Calculations on bond scission in CCHC* to give CHC* and a carbon adatom on Rh(111) with a pre-existing oxygen adlayer of 13.9 atoms per nm² (surface cell area 1.01 nm²) with r²SCAN+rVV10//rev-vdW-DF2 (remark: not checked against measurements; the surface itself rearranges; the layer rearranges into a higher form than its reference, and a lower one may exist; an adsorbed state may be short-lived; an adsorbed atom has sunk below the surface; the slab's lower magnetic state isn't used) yield a reaction energy (each species adsorbed separately) of -0.24 eV.
With rev-vdW-DF2//r²SCAN+rVV10, we obtain for the reaction Mo-[C3H7Si]* + MoO2Cl2 → Mo-MoOCl2(O[C3H7Si])* at a full inhibitor layer of trichloro(propyl)silane (bound by Si(nPr)Cl3 → SiC3H7* + 3 Cl*; 2.0 per nm²) on clean (110) surface of molybdenum (1.54 nm² supercell) (remark: not checked against measurements) a reaction energy (from the separated reactants to the adsorbed products) of -1.32 eV.
Calculations on the reaction cyclo[C(CH(CH3)2)CHCHC(CH3)(O)CHCH]* → cymene* + O* on Ru(10-15) (cymene: p-cymene) with RPBE//rev-vdW-DF2 (remark: not checked against measurements) yield a reaction energy (each species adsorbed separately) of -1.59 eV.
Calculations on the reaction [C2H3O2]* + Ru(chd)(CO)3 → [C2H3O2]Ru(chd)(CO)2* + CO (Ru(chd)(CO)3 = tricarbonyl(1,3-cyclohexadiene)ruthenium) at a full inhibitor layer of acetic acid (bound by AcOH + OH* → C2H3O2* + H2O; 0.7 per nm²) on methylated amorphous SiO₂ as a model for SiOCH, with 2.8 Si–CH₃ nm⁻² and 1.4 OH nm⁻² (1.45 nm² supercell) with optB88-vdW//r²SCAN+rVV10 (remark: not checked against measurements; one patch of a glass that a learned potential made; the slab may have a lower form) yield a reaction energy (from the separated reactants to the adsorbed products) of 0.78 eV and a reaction energy (from the separated reactants to the separated products) of 0.94 eV.
With HSE06-D3(BJ)//r²SCAN+rVV10, we obtain for the reaction SnH2* → SnH* + H* (decomposition of an adsorbed fragment; the group's H moves to a surface Si atom that is bonded to its site) bridging neighbouring atoms of two dimers in one row (Si and Si) on otherwise bare Si(001)-(2×1) (2.36 nm² surface cell) (remark: not checked against measurements) a reaction energy (to the product, at the best site found) of -0.86 eV.
Calculations on the reaction AlMe2(OiPr) → AlMe(OiPr)* + Me* (AlMe2(OiPr) = isopropoxodimethylaluminium) at a full inhibitor layer of acetylacetone (enol) (bound by Hacac → C5H7O2* + ½ H2; 2.7 per nm²) on clean (111) surface of copper (1.48 nm² supercell) with optB88-vdW//r²SCAN+rVV10 (remark: not checked against measurements; the inhibitors move aside, over an unknown barrier) yield a reaction energy (from the separated reactants to the adsorbed products) of -1.28 eV.